* glassy (Nb2O5)0.488(TiO2)0.315(Al2O3)0.087(SiO2)0.11: r2SCAN+rVV10 (remark: a learned potential made the glass) specific mass 4.12 g/cm^3
* glassy (ZrO2)0.316(HfO2)0.305(La2O3)0.13(TiO2)0.249: r2SCAN+rVV10 (remark: a learned potential made the glass) Cahill-Pohl lower limit to the thermal conductivity at 300 K 0.95 W m-1 K-1, high-temperature amorphous limit of thermal conductivity (Cahill–Pohl) 1.1 W m-1 K-1, longitudinal sound velocity 5.24 km/s, transverse speed of sound 2.69 km/s
* glassy (Al2O3)0.361(TiO2)0.639: r2SCAN+rVV10 (remark: a learned potential made the glass; this method failed its lab check; its conductivities tend to be low) harmonic (Allen-Feldman) thermal conductivity at 100 K 0.531 W m-1 K-1, harmonic (Allen-Feldman) thermal conductivity at 150 K 0.819 W m-1 K-1, harmonic (Allen-Feldman) thermal conductivity at 200 K 1.04 W m-1 K-1, harmonic (Allen-Feldman) thermal conductivity at 250 K 1.20 W m-1 K-1, harmonic (Allen-Feldman) thermal conductivity at 400 K 1.46 W m-1 K-1, harmonic (Allen-Feldman) thermal conductivity at 500 K 1.55 W m-1 K-1
* glassy (Ta2O5)0.77(TiO2)0.23: r2SCAN+rVV10 (remark: a learned potential made the glass) constant-volume specific heat (harmonic approximation, 100 K) 0.132 J/(g K), constant-volume specific heat (harmonic approximation, 150 K) 0.195 J/(g K), constant-volume specific heat (harmonic approximation, 200 K) 0.245 J/(g K), constant-volume specific heat (harmonic approximation, 250 K) 0.282 J/(g K), constant-volume specific heat (harmonic approximation, 300 K) 0.311 J/(g K), constant-volume specific heat (harmonic approximation, 400 K) 0.349 J/(g K)